Simulation summary

| Crystal | System | Theory | Remark | Ru 3d5/2 XPS peak position on a Fermi-referenced binding-energy scale calibrated with one measured line [eV] | ΔBE(Ru 3d5/2) vs. the substrate peak [eV] |
|---|---|---|---|---|---|
| clean Ru(0001) | surface Ru atom (bonded to 9 Ru, and to Si of the adsorbate; level with the adsorbate-free surface's top heavy atom; one of 3 alike) beside intact adsorbed SiF2, θ = 0.99 nm⁻² | RPBE ΔSCF on r²SCAN+rVV10 geometries | its lab check passed, but had no case like this | 279.59 | -0.41 |